With ωB97M-V/C-PCM//B3LYP-D4, we obtain for nucleophilic cleavage of the Ge–H bond in Ge(GeH3)F2–H (a cluster model for Ge) by the F⁻ anion in aqueous media (3 further explicit waters, etchant at 1 mol/L, associative path) (remark: this method missed its lab check; the change with temperature is unreliable; ωB97M-V's barriers for Ge and SiGe are far above those from measured etch rates) a log10 of the Eyring rate per bond in s⁻¹ (80 °C, 1 mol/L of etchant) of -8.0.